Calculated properties

DFT (PBEsol) predicts that wurtzite GaN doped with 4.17% Fe on the cation sites (cell and ions relaxed to zero stress, single Ga46Fe2N48 SQS cell) (remark: not checked against measurements) has a lattice parameter a of 3.183 Å and a lattice constant c of 5.186 Å.
r2SCAN meta-GGA predicts that tantalum disilicide (space group P6222, no. 180) (C40-type structure) has a lattice parameter a of 4.777 Å and a lattice parameter c of 6.555 Å. In experiments on TaSi2 (P6222), a = 4.773, c = 6.552 Å (CrSi2 type).
DFT (PBEsol) predicts that zinc sulfide (space group P63mc, no. 186) (hexagonal wurtzite) has a lattice parameter a of 3.784 Å and a lattice parameter c of 6.211 Å.
DFT-LDA predicts that layered hexagonal (held flat) AlN with Be on 4.17% of the cation sites and Sn on 4.17% of the cation sites (stress-free, one quasi-random Al44Be2Sn2N48 cell) (remark: not checked against measurements) has a lattice parameter a of 3.275 Å and a lattice constant c of 4.163 Å.